[linear response in r2SCAN] antiperovskite La₃InN: electron-phonon coupling λ = 0.32
[linear response in r2SCAN] Li₈Cd₃ (R-3m): electron-phonon coupling λ = 0.63
[linear response in r2SCAN] ZrMoP (P-62m): electron-phonon coupling λ = 0.28
[linear response in r2SCAN] Y₄N₃ (R-3m): electron-phonon coupling λ = 0.21
[linear response in PBEsol] ScNbGaC (P-6m2): electron-phonon coupling λ = 0.30
[linear response in r2SCAN] Pr2Ni2In (P4/mbm): electron-phonon coupling λ = 0.52
[linear response in PBEsol] hafnium silicon selenide (HfSiSe) (P4/nmm) (remark: relaxed again to a c axis 11% shorter than its try's): electron-phonon coupling λ = 0.16
[linear response in r2SCAN] ScCuSi (P-62m): electron-phonon coupling λ = 0.12
[linear response in r2SCAN] YZr₄N₄ (I4/m): electron-phonon coupling λ = 0.56
[linear response in r2SCAN] Nb₄SiC₂ (Cmcm): electron-phonon coupling λ = 0.42
[linear response in r2SCAN] LiNiBe₄ (F-43m): electron-phonon coupling λ = 0.51
[linear response in r2SCAN] Ti2SiC (P63/mmc): electron-phonon coupling λ = 0.37